Task: estimate the r²SCAN result for Ag4 Mg3 Sn2 in C2/m, no. 12.
Answer: lightness (L*) 84, a* 0.00, CIE b* -3 and colour coordinate C* (CIELAB) 3

Q: What does r²SCAN give for Ba2 Pt3 Sr2 in C2/m, no. 12?
A: The ratio of absorption cross-section to particle volume for a small sphere suspended in water at wavelengths of 400 to 700 nm is 17 μm²/μm³ and the ratio of absorption cross-section to particle volume for a small sphere suspended in water at wavelengths of 700 to 1350 nm is 9.8 μm²/μm³.